Crystal; Space group; Theory; Remark; Mixing energy relative to Ti2O3 and Ti2S3 in the Immm structure [meV per atom]
Ti2SO2; C2, monoclinic; r2SCAN; doubtful: the cell and its end members may not have kept one structure; 201.6